Within LDA, 2H-silver (-1% biaxial strain in the (11-20) plane) is found to have a density of electronic states g(E) within roughly 0.2 eV on either side of the Fermi level of 0.268 states/eV per atom, an average vF of 13.76 10⁵ m/s, an energy difference ΔE with respect to the unstrained lattice of 1.873 meV/atom and an average in-plane stress (σxx + σyy)/2 (tensile > 0) of -1.616 GPa.
Within GGA-PBEsol, SiGeC2 in Ama2 is found to have a computed energy gap of 0.00 eV.
Au3 Te4 V1 in P-43m, no. 215 was studied in GGA-PBEsol (remark: doubtful), where its average electron effective mass equals 1.34 m_e.
Cl6 Cs1 La1 Na2 in R3, no. 146 was studied in r²SCAN (remark: without LO-TO splitting), where its highest phonon wavenumber at q = 0 (without LO–TO splitting) equals 247 cm^-1.
Within SevenNet-0 (machine-learned potential), Ir4 Mg3 Zr1 in P4/mmm, no. 123 is found to have a C44 of 53.68 GPa, a Poisson's ratio (Voigt–Reuss–Hill average) of 0.383, a speed of sound (longitudinal, polycrystalline) of 3.967 km/s, a polycrystalline shear wave velocity of 1.727 km/s and a Debye temperature from elastic wave velocities of 229.7 K.
Experimentally, unstrained Ga4 Lu1 Ti2 (YbMo2Al4 type, I4/mmm) has a = 6.662, c = 5.484 Å. Within r²SCAN, Ga4 Lu1 Ti2 in I4/mmm, no. 139 (+1.2% uniaxial strain along [001]) is found to have a unit-cell parameter a of 6.624 Å, a cell parameter along the c axis of 5.507 Å, a ρ of 7.553 g/cm3, a mean nearest-neighbor separation of 2.682 Å, a d_min(Ga–first shell) of 2.605 Å and a first-shell Ga bond distance (max.) of 2.929 Å.
Pt2GeSi in Pmn21 (on the lattice of Ni2GeSi) was studied in HSE, where its density of electronic states g(E) within roughly 0.4 eV on either side of the Fermi level equals 0.158 states/eV per atom.
Within HISS+SOC, potassium diiodoaurate in P63/mmc, no. 194 is found to have a computed direct gap Eg,dir of 4.190 eV, a directionally averaged hole effective mass (harmonic mean) of 1.186 m_e, a Hill-averaged shear modulus GH of 1.27 GPa, a Young's modulus E in the Hill approximation of 3.60 GPa, a C11 of 7.33 GPa and a C12 of 4.80 GPa.